First-principles data

crystal  space group  functional  remark  vL (polycrystal) [km/s]  transverse wave speed cT in a polycrystalline solid [km/s]  ΘD (elastic) [K]
monoclinic Mo-Mn-V-Co compound Mo2Mn2VCo  #12  DFT-PBEsol  -  6.944  3.639  525.2
monoclinic MoWCoNi2Si4  #8  DFT-PBEsol  -  6.181  3.057  426.2
NaCuTiF6  P312  DFT-PBEsol  -  5.088  2.422  353.2
Sc2V3O8  C2/m  DFT-PBEsol  -  8.027  4.089  620.9
rhombohedral Nb-Co-Ni-Ag compound NbCoNi3Ag  #160  DFT-PBEsol  -  6.122  3.301  476.4
cubic Mo-Pd compound MoPd12  #204  PET-OMat-S (machine-learned potential)  -  4.414  2.041  272.6
cubic Mo-Co-Al compound MoCo2Al  #225  EAM (force field)  -  5.004  2.167  304.8
orthorhombic Nb-Zr-V-Cr compound Nb6ZrV2Cr3  #65  DFT-PBEsol  -  5.002  1.373  187.1
monoclinic magnesium zinc vanadium oxide (Mg2ZnV2O8)  #12  HISS  -  7.401  4.073  610.0
cubic Ti-Ni compound Ti5Ni3  #229  MACE-MPA-0 (machine-learned potential)  -  5.514  2.507  347.7
cubic Pd-Al compound Pd3Al  #221  EAM (force field)  -  4.713  2.137  289.8
cubic V-W-Cr compound VWCr2  #225  MACE-MPA-0 (machine-learned potential)  -  6.558  3.093  437.7
orthorhombic Cr-Pt compound Cr3Pt5  #65  DFT-PBEsol  doubtful  4.994  2.813  386.4
tetragonal Fe-Pt-Ni compound Fe2PtNi  #119  DFT-PBEsol  -  5.189  2.682  388.4
MgCdZn4S6  Cm  DFT-PBEsol  -  5.205  2.597  316.4
Ca6HfSe6S2  I4/mmm  DFT-PBEsol  -  4.651  2.756  308.1
Fe2Co2Pd4As3P  Fmm2  DFT-PBEsol  -  5.160  2.259  321.4
monoclinic Al6AsSb5  #5  DFT-PBEsol  -  4.814  2.696  294.2
orthorhombic niobium vanadium molybdenum silicide (Nb3VMo2Si2)  #25  DFT-PBEsol  -  6.880  3.843  516.9
monoclinic Ga2AlB2P5  #8  DFT-PBEsol  -  7.675  4.579  595.0
cubic Hf-Fe-Pt-Al compound HfFePtAl  #216  MACE-MPA-0 (machine-learned potential)  -  4.240  1.845  251.6
GdTi2Ir2  Fmmm  DFT-r2SCAN  -  4.273  1.791  224.7
tetragonal Pd3RhNi4As2P2  #107  DFT-r2SCAN  -  4.743  1.531  219.7
orthorhombic Co-Ni compound Co3Ni5  #65  DFT-PBEsol  -  6.493  3.571  543.0